We ran DFT-PBEsol on wurtzite AlN with Y on 33.3% of the cation sites ((0001) film at -3% biaxial strain, one quasi-random Al32Y16N48 cell, uniform polarization reversal through the layered hexagonal structure) and found that its half the switched polarization along c is 122.4 μC cm⁻².
When a Cr-for-Sn substitution (Cr_Sn) in tetragonal rutile tin(IV) oxide (charge +1, spin 1/2, about D2h symmetry) is calculated with PBEsol on HSE06 geometries (remark: the ground state is unsure), the sum of Cr atomic spin populations is 1.11 electrons, the sum of O atomic spin populations is -0.16 electrons and the sum of Sn atomic spin populations is 0.05 electrons.
When the band of the rock of NH2 bonded to Al (mixed with the Al-N stretch of NH2 bonded to Al; 4 modes per cell) at the reacting site after the step N-H* + N-Hf(NH2)3* → (N)2Hf(NH2)2* + NH3 (earlier: HfCl4 binds at N-H and loses Cl as HCl, then NH3 replaces the grafted group's Cl with NH2, releasing HCl (three times)) on (10-10) surface of AlN with one NH2 group bonded to each outermost aluminum and one hydrogen atom to each outermost nitrogen (A_cell = 0.9 nm²) is calculated with r²SCAN+rVV10 (remark: not checked against measurements; the product may have lower forms), the infrared intensity per cell for polarization perpendicular to the surface is 14 km/mol.
When an O atom (bonded to 2 Ga and 1 Zn; 3.09 Å from the defect) at an O vacancy (charge 0; the missing O was bonded to 2 In and 2 Zn; nearest metals In at 1.3 Å, Zn at 2.1 Å, In at 2.4 Å, Zn at 3.1 Å and Zn at 3.1 Å) in In-Ga-Zn oxide (amorphous, 2:1:3 metal atomic ratio) is calculated with DFT-r2SCAN (remark: not checked against measurements; a learned potential made the glass; with the core hole its sign may differ), the initial-state contribution to the O 1s binding energy shift from the average over O atoms in the defect-free film is 0.38 eV and the defect-induced initial-state shift in the O 1s binding energy of the same atom is 0.20 eV.
We ran HISS on an ordinary Ge–Ge bond with 2 extra F atoms near the interface of GeO2 with Ge(001) (in the germanium, 1.1 Å away from interface 1) (remark: one site in one model; one charge is only metastable; includes a wider rearrangement of the stack; the same calculation in HSE06 missed its lab check) and found that its (+2/0) charge transition level above the Ge VBM is -0.57 eV and its (+1/0) charge transition level above the Ge VBM is -1.20 eV.
When the first intermediate in the aqueous cleavage of the Si-O bond of Si(NH2)3-OSiH3 (a cluster model of silicon oxynitride) by H2F3⁻ (3 further explicit waters, etchant at 1 mol/L, associative path; at this point: adduct) is calculated with ωB97M-V/SMD//B3LYP-D4, the Wiberg bond order (WBO) of the silicon–oxygen bond to the leaving group is 0.66, the IAO-derived charge of the silicon center is 1.80 e, the intrinsic atomic orbital (IAO) charge of the departing oxygen is -1.02 e and the Wiberg bond order of the new Si–F bond is 0.48.
When W on Si's site at the 90° Shockley partial in Si in Fd-3m (Burgers vector 1/6⟨112⟩, line along ⟨110⟩, glide plane (111), core structure: glide set, with the single-period reconstruction, one defect per 15.4 Å of line) is calculated with DFT-r2SCAN (remark: not checked against measurements), the charge transition level ε(0/-1) at the dislocation core, relative to the bulk VBM is 0.44 eV.
When SiHI2 adsorbed on Co/Si-terminated CoSi(100) precovered with 1.9 (EtCp) per nm² (1.56 nm² cell) is calculated with rev-vdW-DF2 (remark: this method missed its lab check on clean surfaces), the formation energy w.r.t. HI(g) + SiH4(g) + H2(g) is -3.47 eV.